Y5NiZn4 in P4/mmm was studied in DFT-r2SCAN, where its electron occupation of the 4d subshell per yttrium atom equals 2.5, its mean energy of the filled yttrium 4d states measured from the Fermi level equals -1.80 eV, its electron occupation of the 3d subshell per nickel atom equals 8.9, its mean energy of the filled nickel 3d states measured from the Fermi level equals -1.74 eV, its electron occupation of the 3d subshell per zinc atom equals 9.9 and its mean energy of the filled zinc 3d states measured from the Fermi level equals -7.23 eV.
tetragonal Al4ZnCo3 in P4/mmm was studied in DFT-r2SCAN, where its E_f equals -0.39 eV per atom.
tetragonal Al3BaGe in I4mm was studied in DFT-r2SCAN, where its second-order elastic constant C11 equals 77.5 GPa, its second-order elastic constant C12 equals 35.2 GPa, its second-order elastic constant C13 equals 47.4 GPa, its second-order elastic constant C33 equals 77.1 GPa, its second-order elastic constant C44 equals 49.1 GPa and its second-order elastic constant C66 equals 39.6 GPa.
monoclinic ZnPdLa2 in P2_1/m was studied in DFT-r2SCAN, where its g(E_F) equals 0.81 per eV per atom.